Simulation summary

According to r2SCAN+rVV10, monoclinic (P21/c) HfO2 with La on 12.5% of the cation sites and compensating vacancies on 3.12% of the O sites, with the dopants clustered on neighbouring sites (supercell of Hf$_{28}$La$_{4}$O$_{62}$, σ$_{ij}$ = 0 for all components) has an effective CN of La of 6.4, a mean bond length around La of 2.392 Å, an effective CN of Hf of 6.4, a mean bond length around Hf of 2.119 Å, an effective CN of O of 3.2 and a mean bond length around O of 2.136 Å.

At the r2SCAN+rVV10 level, tetragonal (P42/nmc) ZrO2 with La on 6.25% of the cation sites, Ga on 6.25% of the cation sites and compensating vacancies on 3.12% of the O sites (stress-free, one quasi-random Zr28La2Ga2O62 cell) shows an effective CN of La of 7.9, a mean bond length around La of 2.440 Å, an effective CN of Zr of 6.6, a mean bond length around Zr of 2.148 Å, an effective CN of Ga of 4.0 and a mean bond length around Ga of 1.879 Å.

At the r2SCAN+rVV10 level, a SrTiO$_{3}$-based perovskite alloy with 1 La on the Sr sublattice and 1 Al on the Ti sublattice per 4 formula units ((111) epilayer, +2% biaxial strain, most stable atomic arrangement identified, sp. gr. P1) (remark: not checked against measurements; for one orientation of the dopants) shows an effective coordination number (ECN) of lanthanum of 10.7, a Δr$_{max}$(La) from the ideal site of 0.11 Å, a mean bond distance around Ti of 1.962 Å, a shortest Ti bond length of 1.893 Å, an effective coordination number (ECN) of titanium of 5.9 and a Δr$_{max}$(Ti) from the ideal site of 0.07 Å.

According to r2SCAN+rVV10, tetragonal P42/nmc Hf$_{0.5}$Zr$_{0.5}$O$_{2}$ co-doped with La on 6.25% of cation sites and F on 3.12% of anion sites (0 GPa, Hf$_{15}$Zr$_{15}$La$_{2}$O$_{62}$F$_{2}$ quasirandom supercell, single configuration) has an effective CN of La of 7.8, a mean bond length around La of 2.417 Å, an effective CN of Hf of 6.6, a mean bond length around Hf of 2.139 Å, an effective CN of Zr of 6.6 and a mean bond length around Zr of 2.151 Å.

According to r2SCAN+rVV10, polar orthorhombic (space group No. 29) Hf$_{0.5}$Zr$_{0.5}$O$_{2}$ co-substituted with La (12.5% of cation sites) and Ge (6.25% of cation sites) plus compensating O-site vacancies (3.12% of O sites) (0 GPa, Hf$_{13}$Zr$_{13}$La$_{4}$Ge$_{2}$O$_{62}$ quasirandom supercell, single configuration) has an effective CN of La of 6.9, a mean bond length around La of 2.415 Å, an effective CN of Hf of 6.5, a mean bond length around Hf of 2.127 Å, an effective CN of Zr of 6.2 and a mean bond length around Zr of 2.131 Å.

According to r2SCAN+rVV10, tetragonal (P42/nmc) ZrO2 with La on 12.5% of the cation sites and compensating vacancies on 3.12% of the O sites, with the dopants clustered on neighbouring sites (supercell of Zr$_{28}$La$_{4}$O$_{62}$, σ$_{ij}$ = 0 for all components) (remark: the tetragonal cell is distorted, and is tetragonal only on average; the atoms moved further after the cell was relaxed, which leaves some stress) has an effective CN of La of 7.4, a mean bond length around La of 2.425 Å, an effective CN of Zr of 6.5, a mean bond length around Zr of 2.147 Å, an effective CN of O of 3.3 and a mean bond length around O of 2.165 Å.

At the r2SCAN+rVV10 level, monoclinic (P21/c) ZrO2 with La on 6.25% of the cation sites and compensating vacancies on 1.56% of the O sites (stress-free, one quasi-random Zr30La2O63 cell) shows an effective CN of La of 6.2, a mean bond length around La of 2.365 Å, an effective CN of Zr of 6.6, a mean bond length around Zr of 2.143 Å, an effective CN of O of 3.4 and a mean bond length around O of 2.149 Å.

At the r2SCAN+rVV10 level, polar orthorhombic HfO$_{2}$ (space group Pca2_1) with 6.25% of the cations replaced by La and 6.25% by Ta ((001) thin film under -2% biaxial strain, one quasirandom Hf$_{28}$La$_{2}$Ta$_{2}$O$_{64}$ supercell) shows an effective CN of La of 6.8, a mean bond length around La of 2.347 Å, an effective CN of Hf of 6.7, a mean bond length around Hf of 2.118 Å, an effective CN of Ta of 6.6 and a mean bond length around Ta of 2.036 Å.

At the r2SCAN+rVV10 level, antipolar orthorhombic Pbca Hf$_{0.5}$Zr$_{0.5}$O$_{2}$ with cation fractions of 3.12% lanthanum and 3.12% tantalum (0 GPa, Hf$_{15}$Zr$_{15}$LaTaO$_{64}$ quasirandom supercell, single configuration) shows an effective CN of La of 6.9, a mean bond length around La of 2.370 Å, an effective CN of Hf of 6.8, a mean bond length around Hf of 2.137 Å, an effective CN of Zr of 6.8 and a mean bond length around Zr of 2.149 Å.

At the r2SCAN+rVV10 level, La/Mo co-substituted anatase TiO$_{2}$ with 2 La and 1 Mo on the Ti sublattice per 8 f.u. (lowest-energy configuration found, zero stress, space group P1) (remark: not checked against measurements; the anatase cell is probably only metastable; the anatase cell is partly reconstructed) shows an effective coordination number (ECN) of lanthanum of 6.5, a Δr$_{max}$(La) from the ideal site of 0.76 Å, a mean bond distance around Mo of 1.838 Å, a shortest Mo bond length of 1.786 Å, an effective coordination number (ECN) of molybdenum of 4.9 and a Δr$_{max}$(Mo) from the ideal site of 0.87 Å.

According to r2SCAN+rVV10, monoclinic (P21/c) HfO2 with La on 3.12% of the cation sites and Nb on 3.12% of the cation sites (stress-free, one quasi-random Hf30LaNbO64 cell) has an effective CN of La of 6.7, a mean bond length around La of 2.346 Å, an effective CN of Hf of 6.7, a mean bond length around Hf of 2.128 Å, an effective CN of Nb of 6.4 and a mean bond length around Nb of 2.044 Å.

At the r2SCAN+rVV10 level, Pca2₁ HfO$_{2}$ with 6.25% La on cation sites, compensated by vacancies on 1.56% of O sites ((001) thin film under +2% biaxial strain, one quasirandom Hf$_{30}$La$_{2}$O$_{63}$ supercell) shows an effective CN of La of 6.5, a mean bond length around La of 2.405 Å, an effective CN of Hf of 6.5, a mean bond length around Hf of 2.139 Å, an effective CN of O of 3.3 and a mean bond length around O of 2.145 Å.

At the r2SCAN+rVV10 level, tetragonal (P42/nmc) ZrO2 with La on 6.25% of the cation sites and compensating vacancies on 1.56% of the O sites (clamped to the polar phase's (111) plane at -1% biaxial strain, in its own lowest orientation, one quasi-random Zr30La2O63 cell) shows an effective CN of La of 7.1, a mean bond length around La of 2.417 Å, an effective CN of Zr of 6.5, a mean bond length around Zr of 2.150 Å, an effective CN of O of 3.3 and a mean bond length around O of 2.158 Å.

At the r2SCAN+rVV10 level, O-deficient, La-doped monoclinic Hf$_{0.5}$Zr$_{0.5}$O$_{2}$ (P21/c), 6.25% of cation sites holding La and 1.56% of O sites empty for charge neutrality (lattice-matched to the polar phase's (001) plane under 0% biaxial strain, own minimum-energy orientation, cation disorder from a single Hf$_{15}$Zr$_{15}$La$_{2}$O$_{63}$ SQS) shows an effective CN of La of 6.1, a mean bond length around La of 2.362 Å, an effective CN of Hf of 6.6, a mean bond length around Hf of 2.128 Å, an effective CN of Zr of 6.6 and a mean bond length around Zr of 2.139 Å.

At the r2SCAN+rVV10 level, non-polar orthorhombic (Pbcn) HfO2 with La on 6.25% of the cation sites and W on 3.12% of the cation sites (stress-free, one quasi-random Hf29La2WO64 cell) shows an effective CN of La of 6.3, a mean bond length around La of 2.379 Å, an effective CN of Hf of 5.8, a mean bond length around Hf of 2.083 Å, an effective CN of W of 5.5 and a mean bond length around W of 1.914 Å.

According to r2SCAN+rVV10, lanthanum-doped tetragonal ZrO$_{2}$ (P42/nmc), 6.25% of cation sites, with O vacancies on 1.56% (compensating) plus 1.56% (uncompensated) of O sites (0 GPa, Zr$_{30}$La$_{2}$O$_{62}$ quasirandom supercell, single configuration) has an effective CN of La of 7.6, a mean bond length around La of 2.434 Å, an effective CN of Zr of 6.4, a mean bond length around Zr of 2.150 Å, an effective CN of O of 3.3 and a mean bond length around O of 2.159 Å.

According to r2SCAN+rVV10, La-substituted rutile TiO$_{2}$ (16-f.u. supercell, 2 La_Ti, 1 oxygen vacancy) (lowest-energy configuration found, zero stress, space group P1) (remark: not checked against measurements; the rutile cell is partly reconstructed; the rutile cell can't hold a distortion that may lower it) has an effective coordination number (ECN) of lanthanum of 6, a Δr$_{max}$(La) from the ideal site of 0.33 Å and a Δr$_{max}$(O) from the ideal site of 0.67 Å.

At the r2SCAN+rVV10 level, antipolar orthorhombic (Pbca) Hf0.5Zr0.5O2 with La on 6.25% of the cation sites, Ga on 6.25% of the cation sites and compensating vacancies on 3.12% of the O sites (stress-free, one quasi-random Hf14Zr14La2Ga2O62 cell) shows an effective CN of La of 6.8, a mean bond length around La of 2.412 Å, an effective CN of Hf of 6.6, a mean bond length around Hf of 2.126 Å, an effective CN of Zr of 6.5 and a mean bond length around Zr of 2.140 Å.

At the r2SCAN+rVV10 level, La-substituted polar orthorhombic ZrO$_{2}$ with La on 6.25% of cation sites, having compensating vacancies on 1.56% and uncompensated vacancies on 3.12% of its O sites (0 GPa, Zr$_{30}$La$_{2}$O$_{61}$ quasirandom supercell, single configuration) shows an effective CN of La of 6.2, a mean bond length around La of 2.419 Å, an effective CN of Zr of 6.4, a mean bond length around Zr of 2.143 Å, an effective CN of O of 3.3 and a mean bond length around O of 2.148 Å.

According to r2SCAN+rVV10, the tetragonal (P42/nmc) phase of HfO$_{2}$ doped with La on 6.25% of cation sites, with 1.56% of the O sites vacant for charge compensation (0 GPa, Hf$_{30}$La$_{2}$O$_{63}$ quasirandom supercell, single configuration) (remark: the tetragonal cell is distorted, and is tetragonal only on average) has an effective CN of La of 7.8, a mean bond length around La of 2.440 Å, an effective CN of Hf of 6.7, a mean bond length around Hf of 2.135 Å, an effective CN of O of 3.4 and a mean bond length around O of 2.145 Å.

According to r2SCAN+rVV10, t-ZrO$_{2}$ (space group P42/nmc) co-doped with 12.5% La and 6.25% Si on cation sites plus 3.12% compensating V_O per O site (0 GPa, Zr$_{26}$La$_{4}$Si$_{2}$O$_{62}$ quasirandom supercell, single configuration) (remark: the tetragonal cell is distorted, and is tetragonal only on average) has an effective CN of La of 7.6, a mean bond length around La of 2.433 Å, an effective CN of Zr of 6.6, a mean bond length around Zr of 2.154 Å, an effective CN of Si of 4.0 and a mean bond length around Si of 1.642 Å.

At the r2SCAN+rVV10 level, La/Ta co-doped tetragonal Hf$_{0.5}$Zr$_{0.5}$O$_{2}$ (P42/nmc) with 6.25% La and 6.25% Ta on the cation sites (lattice-matched to the polar phase's (001) plane under 0% biaxial strain, own minimum-energy orientation, cation disorder from a single Hf$_{14}$Zr$_{14}$La$_{2}$Ta$_{2}$O$_{64}$ SQS) (remark: the tetragonal cell is distorted, and is tetragonal only on average) shows an effective CN of La of 7.8, a mean bond length around La of 2.413 Å, an effective CN of Hf of 6.5, a mean bond length around Hf of 2.131 Å, an effective CN of Zr of 6.4 and a mean bond length around Zr of 2.142 Å.

At the r2SCAN+rVV10 level, tetragonal (P42/nmc) ZrO2 with La on 6.25% of the cation sites and Nb on 6.25% of the cation sites (clamped to the polar phase's (001) plane at -2% biaxial strain, in its own lowest orientation, one quasi-random Zr28La2Nb2O64 cell) shows an effective CN of La of 7.9, a mean bond length around La of 2.408 Å, an effective CN of Zr of 6.6, a mean bond length around Zr of 2.147 Å, an effective CN of Nb of 4.3 and a mean bond length around Nb of 1.914 Å.

According to r2SCAN+rVV10, Hf$_{0.5}$Zr$_{0.5}$O$_{2}$:La,Nb (12.5 and 12.5 cat%, respectively) in the monoclinic P21/c phase (0 GPa, Hf$_{12}$Zr$_{12}$La$_{4}$Nb$_{4}$O$_{64}$ quasirandom supercell, single configuration) (remark: the monoclinic phase is strongly distorted) has an effective CN of La of 6.5, a mean bond length around La of 2.352 Å, an effective CN of Hf of 6.5, a mean bond length around Hf of 2.130 Å, an effective CN of Zr of 6.5 and a mean bond length around Zr of 2.140 Å.